First-principles data

Formula, Symmetry, Theory, E_f [eV atom⁻¹]
CaYFeTe₄, Pmm2, r²SCAN, -1.08
Be₃P₂, P4₂/nmc, r²SCAN, -0.33
Eu₂MgF₆, I4/mmm, r²SCAN, -3.95
BeB₇, Cm, r²SCAN, -0.09